DFT results

YNi4Pt8 [No. 139] by r2SCAN → sizes of spin moments (with spin-orbit coupling, Ni) 0.90 μB, sizes of spin moments (with spin-orbit coupling, Pt) 0.26 μB, net spin moment (with spin-orbit coupling) 5.32 μB per formula unit
Rb3PaNp2Te6 [No. 12] by r2SCAN+rVV10 → sizes of spin moments (with spin-orbit coupling, Pa) 1.31 μB, sizes of spin moments (with spin-orbit coupling, Np) 3.78 μB, net spin moment (with spin-orbit coupling) 9.66 μB per formula unit
Cr2NiIr9 [No. 123] by r2SCAN → sizes of spin moments (with spin-orbit coupling, Cr) 2.27 μB, sizes of spin moments (with spin-orbit coupling, Ni) 0.67 μB, sizes of spin moments (with spin-orbit coupling, Ir) 0.29 μB, net spin moment (with spin-orbit coupling) 1.35 μB per formula unit
CsTlRhF6 [No. 149] by r2SCAN → sizes of spin moments (with spin-orbit coupling, Rh) 0.39 μB
Tl2Mn2InSe6 [No. 12] by r2SCAN+rVV10 → sizes of spin moments (with spin-orbit coupling, Mn) 3.72 μB, net spin moment (with spin-orbit coupling) 7.05 μB per formula unit
Tl2NpF6 [No. 63] by r2SCAN+U → sizes of spin moments (with spin-orbit coupling, Np) 2.48 μB, net spin moment (with spin-orbit coupling) 2.87 μB per formula unit
Co3Ir2 [P2/c] by r2SCAN → sizes of spin moments (with spin-orbit coupling, Co) 2.03 μB, sizes of spin moments (with spin-orbit coupling, Ir) 0.38 μB, net spin moment (with spin-orbit coupling) 6.46 μB per formula unit
Ti3TeI4Br3 [No. 156] by r2SCAN+U+rVV10 → sizes of spin moments (with spin-orbit coupling, Ti) 0.90 μB
Cs4PuF7 [No. 12] by r2SCAN → sizes of spin moments (with spin-orbit coupling, Pu) 4.19 μB, net spin moment (with spin-orbit coupling) 4.86 μB per formula unit
YCuMnTe3 [No. 63] by r2SCAN+rVV10 → sizes of spin moments (with spin-orbit coupling, Mn) 4.26 μB
CaGa3CmO7 [No. 4] by r2SCAN → sizes of spin moments (with spin-orbit coupling, Cm) 6.24 μB
HfCoRhCu [No. 47] by r2SCAN → sizes of spin moments (with spin-orbit coupling, Hf) 0.15 μB, sizes of spin moments (with spin-orbit coupling, Co) 1.19 μB, net spin moment (with spin-orbit coupling) 0.84 μB per formula unit
MnCu3Au12 [No. 123] by r2SCAN → sizes of spin moments (with spin-orbit coupling, Mn) 4.36 μB
VNi6Pt [P-6m2] by r2SCAN → sizes of spin moments (with spin-orbit coupling, V) 0.94 μB, sizes of spin moments (with spin-orbit coupling, Ni) 0.30 μB, sizes of spin moments (with spin-orbit coupling, Pt) 0.19 μB, net spin moment (with spin-orbit coupling) 0.76 μB per formula unit
Ba2YbOsO6 [Fm-3m] by r2SCAN → sizes of spin moments (with spin-orbit coupling, Yb) 0.78 μB, sizes of spin moments (with spin-orbit coupling, Os) 1.24 μB
copper(II) hexafluoroantimonate [No. 2] by r2SCAN+rVV10 → sizes of spin moments (with spin-orbit coupling, Cu) 0.80 μB
Cs2U(PO4)2 [No. 164] by r2SCAN+U → sizes of spin moments (with spin-orbit coupling, U) 1.59 μB, net spin moment (with spin-orbit coupling) 1.89 μB per formula unit
RbSrPuBr6 [No. 163] by r2SCAN+rVV10 → sizes of spin moments (with spin-orbit coupling, Pu) 4.64 μB, net spin moment (with spin-orbit coupling) 4.86 μB per formula unit
La2Ru2I [No. 194] by r2SCAN+rVV10 → sizes of spin moments (with spin-orbit coupling, Ru) 0.67 μB, net spin moment (with spin-orbit coupling) 1.32 μB per formula unit
Ca3TaO6 [R-3] by r2SCAN → sizes of spin moments (with spin-orbit coupling, O) 0.16 μB, net spin moment (with spin-orbit coupling) 1.00 μB per formula unit
Hf3Zr3MnSb2 [No. 189] by r2SCAN → sizes of spin moments (with spin-orbit coupling, Mn) 2.82 μB
TaVRhPt [No. 47] by r2SCAN → sizes of spin moments (with spin-orbit coupling, V) 1.40 μB
MnNi5Te [No. 123] by r2SCAN → sizes of spin moments (with spin-orbit coupling, Mn) 3.66 μB, net spin moment (with spin-orbit coupling) 6.14 μB per formula unit
Yb2Ti(BO3)2 [No. 12] by r2SCAN+U → sizes of spin moments (with spin-orbit coupling, Ti) 1.28 μB